Calculations on tetragonal YIn$_{2}$AlAs$_{4}$ in I4/mmm with PET-MAD-S 1.6 (machine-learned potential) yield a bulk modulus of 75 GPa.

With r²SCAN, we obtain for trigonal ReSSe in P3m1 a density of states within about 0.2 eV of the Fermi level of 0.925 states/eV per atom.